Simulation summary

With v2-sregTM, we obtain for ScTiPd<sub>2</sub> (space group P4/mmm) a calculated E<sub>g</sub> of 0.0 eV.
With HSE06, we obtain for Y2La2O (space group P4/mmm) (on the lattice of Y2Sc2O) a DOS near E<sub>F</sub> (about ±0.2 eV) of 0.714 states/eV per atom.
Calculations on ordered ZnSn<sub>0.75</sub>Ge<sub>0.25</sub>N<sub>2</sub> (space group P1) with HSE06 yield a unit-cell parameter a of 5.390 Å, a b-axis length of 5.749 Å, a length of lattice vector c of 6.670 Å, a density of 6.446 g/cm³, a mean nearest-neighbour distance of 1.987 Å and a shortest Ge–neighbor distance in the first coordination shell of 1.869 Å.
Calculations on La4S2TeSeH4 (space group C2/m) (-0.75% biaxial strain in the (010) plane) with r²SCAN yield a distance from sulfur to the furthest atom in its first coordination sphere of 3.044 Å and an out-of-plane strain normal to (010) of 0.428 %.
Calculations on InGa<sub>2</sub>Al<sub>3</sub>As<sub>4</sub>Sb<sub>2</sub> (space group Cm) with r²SCAN yield an E<sub>f</sub> of -0.4 eV per atom.
With MACE-MPA-0 (machine-learned potential), we obtain for La<sub>2</sub>Ni<sub>3</sub>Ge (space group P-6m2) (-1% biaxial strain in the (0001) plane) (remark: without LO-TO splitting) a highest optical phonon frequency at Γ of 227 cm-1.
Calculations on Y<sub>2</sub>MnRe<sub>3</sub>Al<sub>4</sub>C<sub>2</sub> (space group Fmmm) with r2SCAN+rVV10 yield a magnetic moment per atom of 0.1 Bohr magnetons per atom.
With PBEsol, we obtain for ordered Sc<sub>0.2</sub>In<sub>0.6</sub>Ga<sub>0.2</sub>N (space group R3m) (-2.25% biaxial strain in the (0001) plane) a calculated E<sub>g</sub> of 0.5 eV.
With r2SCAN+SOC, we obtain for MgFePt<sub>2</sub> (space group P4/mmm) (+1% biaxial strain in the (001) plane, other dimensions held) a calculated E<sub>g</sub> of 0.0 eV.
Calculations on PbSn<sub>5</sub>Se<sub>6</sub> (space group C2/m) with HSE06 yield an E<sub>f</sub> of -0.4 eV per atom.
With LDA, we obtain for Ba2AlNbO6 (space group Fm-3m) a bulk elastic modulus of 187 GPa.
With LDA, we obtain for ZrPtPdIn (space group F-43m) a mean atomic volume of 17 Å³/atom.